{"formula": "elpasolite Cs2NaLaCl6", "sg": "#225", "xc": "r2SCAN and r2SCAN+rVV10", "remark": "has imaginary modes", "high-frequency dielectric constant": 2.66, "refractive index": 1.63, "birefringence Δn": 0.000, "reflectance in the transparent region below the gap": 0.057, "electronic polarisability [Å³ per formula unit]": 27.5, "highest LO frequency of the IR-active modes [1/cm]": 295}
{"formula": "BaCa2Y6O12", "sg": "#174", "xc": "DFT (r2SCAN)", "root-mean-square displacement of Ba along one axis at 298 K [Å]": 0.097, "root-mean-square displacement of Ca along one axis at 298 K [Å]": 0.089, "root-mean-square displacement of Y along one axis at 298 K [Å]": 0.066, "root-mean-square displacement of O along one axis at 298 K [Å]": 0.085}
{"formula": "Hf2Pd2InBi", "sg": "I-42d", "case": "electrons", "xc": "r2SCAN with spin–orbit coupling", "remark": "The undoped crystal's own electrons and holes change the coefficient by 10 μV/K or more up to 10¹⁹ per cm³ at 600 K and up to 10²⁰ at 900 K, and the second set's often at heavier doping and lower temperature too. Those values hang on the gap, and on giving electrons and holes the same relaxation time. HSE06 gives these bands a gap of 0.46 eV", "maximum power factor divided by relaxation time at 300 K [×10¹⁰ W/(m K² s)]": 13, "maximum power factor divided by relaxation time at 600 K [×10¹⁰ W/(m K² s)]": 32, "maximum power factor divided by relaxation time at 900 K [×10¹⁰ W/(m K² s)]": 54}
{"formula": "CdSe", "sg": "#176", "case": "T/K = 300", "xc": "r2SCAN+rVV10", "median v_g of heat-carrying phonons along the κ_max direction [km s⁻¹]": 1.0, "median lifetime of heat-carrying phonons along the direction of highest thermal conductivity [ps]": 8.7}
{"formula": "Na2CaP4O12", "sg": "#125", "case": "valence-band holes", "xc": "r2SCAN with spin–orbit coupling", "Seebeck coefficient S at T = 600 K and doping concentration 1e+18 cm⁻³ [uV/K]": 671, "Seebeck coefficient S at T = 600 K and doping concentration 1e+19 cm⁻³ [uV/K]": 473, "Seebeck coefficient S at T = 600 K and doping concentration 1e+20 cm⁻³ [uV/K]": 279, "Seebeck coefficient S at T = 600 K and doping concentration 1e+21 cm⁻³ [uV/K]": 110}
{"formula": "ordered W0.5Mo0.5TeSe", "sg": "#187", "case": "T/K = 300", "xc": "r2SCAN+rVV10", "a-axis lattice thermal conductivity [W/(m K)]": 33, "lattice thermal conductivity κ_l in the b direction [W/(m K)]": 33, "lattice thermal conductivity along [001] [W/(m K)]": 1.7}
{"formula": "Ba5Sb2O2", "sg": "P4/mmm", "xc": "r2SCAN+rVV10", "root-mean-square displacement of Ba along one axis at 298 K [Å]": 0.131, "root-mean-square displacement of Sb along one axis at 298 K [Å]": 0.118, "root-mean-square displacement of O along one axis at 298 K [Å]": 0.116}
{"formula": "Ca5Si3", "sg": "#140", "case": "electron carriers", "xc": "r2SCAN with spin–orbit coupling", "remark": "The undoped crystal's own electrons and holes change the coefficient by 10 μV/K or more up to 10²⁰ per cm³ at 300 K, up to 10²⁰ at 600 K and up to 10²¹ at 900 K, and the second set's often at heavier doping and lower temperature too. Those values, of which some even have their sign reversed, hang on the overlap, and on giving electrons and holes the same relaxation time. r2SCAN can close a real gap. HSE06 gives these bands no gap", "Seebeck coefficient S at T = 300 K and doping concentration 1e+18 cm⁻³ [uV/K]": 6, "Seebeck coefficient S at T = 300 K and doping concentration 1e+19 cm⁻³ [uV/K]": 5, "Seebeck coefficient S at T = 300 K and doping concentration 1e+20 cm⁻³ [uV/K]": -8, "Seebeck coefficient S at T = 300 K and doping concentration 1e+21 cm⁻³ [uV/K]": -26}
{"formula": "PdAl", "sg": "P213", "case": "holes", "xc": "r2SCAN with spin–orbit coupling", "remark": "The undoped crystal's own electrons and holes change the coefficient by 10 μV/K or more up to 10²¹ per cm³ at 300 K, up to 10²¹ at 600 K and up to 10²¹ at 900 K, and the second set's often at heavier doping and lower temperature too. Those values hang on the overlap, and on giving electrons and holes the same relaxation time. HSE06 gives these bands no gap", "Seebeck coefficient S at T = 300 K and doping concentration 1e+18 cm⁻³ [uV/K]": 13, "Seebeck coefficient S at T = 300 K and doping concentration 1e+19 cm⁻³ [uV/K]": 13, "Seebeck coefficient S at T = 300 K and doping concentration 1e+20 cm⁻³ [uV/K]": 13, "Seebeck coefficient S at T = 300 K and doping concentration 1e+21 cm⁻³ [uV/K]": 15}
{"formula": "Sm4Ge3S12", "sg": "#161", "xc": "DFT (r2SCAN)", "rms thermal displacement of Sm atoms parallel to c at 298 K [Å]": 0.121, "√⟨u_⊥c²⟩ of Sm at 298 K [Å]": 0.121, "rms thermal displacement of Ge atoms parallel to c at 298 K [Å]": 0.097, "√⟨u_⊥c²⟩ of Ge at 298 K [Å]": 0.096, "rms thermal displacement of S atoms parallel to c at 298 K [Å]": 0.109, "√⟨u_⊥c²⟩ of S at 298 K [Å]": 0.115}
{"formula": "Cu2CdGeTeSe3", "sg": "#8", "xc": "r2SCAN+rVV10", "vibrational free energy F_vib at T = 50 K [meV/atom]": 25, "vibrational free energy F_vib at T = 100 K [meV/atom]": 19, "vibrational free energy F_vib at T = 200 K [meV/atom]": -6, "vibrational free energy F_vib at T = 298 K [meV/atom]": -42, "vibrational free energy F_vib at T = 600 K [meV/atom]": -195, "vibrational free energy F_vib at T = 1000 K [meV/atom]": -457}
{"formula": "MgWO4", "sg": "#13", "case": "valence-band holes", "xc": "r2SCAN with spin–orbit coupling", "maximum power factor divided by relaxation time at 300 K [×10¹⁰ W/(m K² s)]": 11, "maximum power factor divided by relaxation time at 600 K [×10¹⁰ W/(m K² s)]": 27, "maximum power factor divided by relaxation time at 900 K [×10¹⁰ W/(m K² s)]": 38}